Calculated properties

Task: estimate the r2SCAN-L result for a Lu atom occupying a vanadium lattice site in rutile vanadium dioxide (P42/mnm, No. 136) (1 out of 8).
Answer: density of states within about 0.4 eV of the Fermi level 0.411 states/eV per atom, spin polarisation near the Fermi level 95.11 %, net spin moment of the cell 6 μB and largest spin moment on one atom 1.064 μB

Task: estimate the DFT (LDA) result for a B atom occupying a Si lattice site in beta-K2SO4-type barium orthosilicate (1 out of 4).
Answer: theoretical widest gap near the Fermi level 4.202 eV and theoretical gap between filled and empty levels 0.000 eV

Q: What does AM05 give for the neutral Mn self-interstitial in trigonal Mn4FeGe3 (P-31m, No. 162) (32-atom supercell)?
A: The density of states within about 0.4 eV of the Fermi level is 0.780 states/eV per atom, the spin polarisation near the Fermi level is -11.10 %, the net spin moment of the cell is 51.42 μB and the largest spin moment on one atom is 3.077 μB.

Task: estimate the HLE17 result for rhombohedral BFO (R-3, No. 148).
Answer: largest spin moment on one atom 4.018 μB
Experiment gives BiFeO3 (R3c) an ordered moment of 3.8 μB (for Fe, approximate).

Q: What does DFT-r2SCAN give for a Ni atom occupying a Fe lattice site in hexagonal NbFeB4 (P6/mmm, No. 191) (1 out of 4) (remark: doubtful: a missing or small moment may come from starting with too little spin, or none)?
A: The substitution energy is -0.06 eV.

Task: estimate the SOGGA result for orthorhombic Sr2Ga3 (Cmcm, No. 63).
Answer: density of states within about 0.2 eV of the Fermi level 0.549 states/eV per atom

Task: estimate the DFT-r2SCAN result for a neutral As-on-In antisite (site 1 of 4) in rhombohedral In4GaAsSb4 (R3m, No. 160) (30-atom supercell).
Answer: density of states within about 0.4 eV of the Fermi level 0.103 states/eV per atom

Task: estimate the SCAN+rVV10 result for IrSn2Pb2 (Pnc2).
Answer: density of states within about 0.4 eV of the Fermi level 0.392 states/eV per atom